Simulation summary

crystal, case, theory, nearest Mo neighbour distance from the Fe solute [Å], q_Bader of the Fe solute [e], Hirshfeld-projected local moment on the Fe impurity atom [μ_B], Voronoi atomic volume of segregated Fe [Å³]
Fe at the bcc Mo Σ9 (114)[11̄0] symmetric tilt GB, "lowest-energy site, one solute atom per 0.84 nm²", r2SCAN, 2.47, -0.42, 2.18, 14.0